{"compound": "amorphous InGaZnO4", "system": "O atom (of a hydroxyl; neighbours Ga at 1.86 Å (which has 5 O), In at 2.17 Å (6 O); H at 1.035 Å; 1.03 Å from the defect) at interstitial H (charge +1; as a hydroxyl; nearest metals Ga at 2.3 Å, Zn at 2.6 Å, In at 2.8 Å, In at 2.9 Å and In at 3.0 Å), 1 eV broadening, energy scale calibrated to ZnO's measured peak", "method": "r2SCAN with a full core hole", "remark": "not checked against measurements; a learned potential made the glass; includes a lasting rearrangement of the glass", "O K-edge σ_abs at peak 1 of 2 [Mb]": 0.73, "oxygen K-edge photoabsorption cross section at peak 2 of 2 [Mb]": 1.50}